First-principles data

Q: What does r2SCAN give for Pt3Mg2Ge2 (No. 160)?
A: The C_abs/V of a small sphere in water (400–700 nm) is 20 μm²/μm³ and the C_abs/V of a small sphere in water (700–1350 nm) is 4.7 μm²/μm³.

Q: What does r2SCAN give for ScAl2F9 (P-3m1)?
A: The energy separation ΔE to the next valence band is 0.00 eV.

Q: What does r²SCAN+rVV10 give for PuScBr5 (No. 11)?
A: The absolute local spin moment on Sc including SOC is 0.29 μB, the absolute local spin moment on Pu including SOC is 5.03 μB and the total spin magnetic moment with spin-orbit coupling is 5.86 μB per formula unit.

Task: estimate the r²SCAN+rVV10 result for ordered Rb0.25K0.5Na0.25Br (No. 63).
Answer: average QTAIM charge of Rb 0.86 e, average QTAIM charge of K 0.84 e, average QTAIM charge of Na 0.86 e and average QTAIM charge of Br -0.85 e

Task: estimate the r²SCAN+rVV10 result for C5H4BrClCuN (No. 14).
Answer: average QTAIM charge of N -1.31 e, average QTAIM charge of H 0.10 e, average QTAIM charge of Cu 0.56 e, average QTAIM charge of C 0.23 e, average QTAIM charge of Br -0.56 e and average QTAIM charge of Cl -0.23 e

Q: What does r2SCAN give for CaSn3P4O14 (No. 14)?
A: The Sn 5s PDOS per atom integrated over occupied states is 1.6, the DOS-weighted average of E − E_VBM over occupied Sn 5s states is -4.32 eV, the Sn 5p PDOS per atom integrated over occupied states is 1.1, the DOS-weighted average of E − E_VBM over occupied Sn 5p states is -4.39 eV, the P 3p PDOS per atom integrated over occupied states is 1.1 and the DOS-weighted average of E − E_VBM over occupied P 3p states is -6.59 eV.

Q: What does r²SCAN+rVV10 give for UCdPb2S6 (No. 146)?
A: The average QTAIM atomic volume of Pb is 25.3 Å³, the average QTAIM atomic volume of Cd is 16.8 Å³, the average QTAIM atomic volume of U is 17.4 Å³ and the average QTAIM atomic volume of S is 28.1 Å³.

Task: estimate the r²SCAN+rVV10 result for C4H4Li2O6 (No. 14).
Answer: K0 36 GPa

Task: estimate the r2SCAN result for ordered Hf0.5Zr1.5Sb (No. 115).
Answer: bulk resistivity times mean free path along the axis where the product is largest 36.8 ×10⁻¹⁶ Ω m²

Q: What does r2SCAN give for SnNi5Ge (No. 123)?
A: The Ge 4s PDOS per atom integrated over occupied states is 1.5, the DOS-weighted average of E − EF over occupied Ge 4s states is -9.83 eV, the Ge 4p PDOS per atom integrated over occupied states is 3.3 and the DOS-weighted average of E − EF over occupied Ge 4p states is -4.10 eV.

Q: What does r2SCAN give for AlSc5 (No. 65)?
A: The C44 is 57.0 GPa, the C55 is 56.5 GPa and the C66 is 57.4 GPa.

Q: What does r²SCAN+rVV10 give for Bi3InTe6 (Cmc21)?
A: The average QTAIM charge of Bi is 0.84 e, the average QTAIM charge of In is 0.79 e and the average QTAIM charge of Te is -0.55 e.

Task: estimate the HSE06+SOC result for InBiS (No. 12).
Answer: CBM effective mass 0.14 m_0

Task: estimate the r2SCAN result for ReLi2O3 (No. 167).
Answer: average QTAIM charge of Li 0.89 e, average QTAIM charge of Re 2.17 e and average QTAIM charge of O -1.32 e

Q: What does r²SCAN+rVV10 give for PaSm2Rb2Te6 (No. 12)?
A: The net magnetisation without the 4f contribution is 1 μB per formula unit and the magnetisation excluding the 4f contribution is 0.026 T.

Task: estimate the r2SCAN result for GaIn2Ba (No. 38).
Answer: real part of the dielectric constant at a wavelength of 633 nm -3.0 and optical dielectric constant (imaginary part, 633 nm) 29